{"formula": "La4SbSe2Si", "sg": "No. 10", "xc": "r²SCAN+rVV10", "colour CIELAB (L*)": 62, "colour CIELAB (a*)": -1, "colour CIELAB (b*)": -4, "colour CIELAB (C*)": 4}
{"formula": "Ca2CuIn3", "sg": "No. 25", "xc": "DFT (r2SCAN)", "resistivity times mean free path along worst axis [×10⁻¹⁶ Ω m²]": 33.4}
{"formula": "Ba2PbUS6", "sg": "C2/m", "xc": "r²SCAN+rVV10", "hole mass (at 7° from the normal to the bc plane) [m_e]": 0.70, "hole mass (at 7° from c) [m_e]": 1.6, "hole mass (along b) [m_e]": 1.8}
{"formula": "YPd6Zn6", "sg": "Immm", "xc": "DFT (r2SCAN)", "reflectance (450 nm) [%]": 54, "reflectance (550 nm) [%]": 56, "reflectance (633 nm) [%]": 63, "reflectance (650 nm) [%]": 65}
{"formula": "Cl6HgTl2V", "sg": "No. 87", "xc": "r²SCAN+U+rVV10", "site moments (V) [μB]": 2.46}
{"formula": "Ni4RhZr", "sg": "No. 216", "xc": "DFT (r2SCAN)", "states at the Fermi level per eV per atom of its element (Zr 4d)": 0.47, "states at the Fermi level per eV per atom of its element (Ni 3d)": 0.83, "states at the Fermi level per eV per atom of its element (Rh 4d)": 0.95}
{"formula": "CuFePdRh", "sg": "No. 216", "xc": "DFT (r2SCAN)", "remark": "metallic, and in good metals electrons carry most of the heat", "bulk over shear modulus": 2.84, "longitudinal sound speed [km/s]": 5.32, "transverse sound speed [km/s]": 2.60, "mean sound speed [km/s]": 2.92, "Debye temperature [K]": 368, "minimum lattice thermal conductivity [W/(m K)]": 1.0}
{"formula": "CuLaSi", "sg": "No. 194", "xc": "DFT (r2SCAN)", "interband ε2 (0.5 eV)": 12, "interband ε2 (0.75 eV)": 28, "interband ε2 (1 eV)": 33, "interband ε2 (1.25 eV)": 28, "interband ε2 (1.5 eV)": 18, "interband ε2 (2 eV)": 13}
{"formula": "Cl6GaInTl2", "sg": "No. 148", "xc": "r²SCAN+rVV10", "energy of formation [eV per atom]": -1.23}
{"formula": "Fe8ZnZr3", "sg": "No. 160", "xc": "DFT (r2SCAN)", "volume [Å³ per atom]": 14.3}
{"formula": "CsCuHfSTe2", "sg": "No. 63", "xc": "r²SCAN+rVV10", "mean Bader charge (Cs) [e]": 0.77, "mean Bader charge (Cu) [e]": 0.32, "mean Bader charge (Hf) [e]": 1.97, "mean Bader charge (Te) [e]": -0.95, "mean Bader charge (S) [e]": -1.16}
{"formula": "InLa2Pd9", "sg": "No. 65", "xc": "DFT (r2SCAN)", "interband ε2 (0.5 eV)": 43, "interband ε2 (0.75 eV)": 35, "interband ε2 (1 eV)": 38, "interband ε2 (1.25 eV)": 35, "interband ε2 (1.5 eV)": 29, "interband ε2 (2 eV)": 22}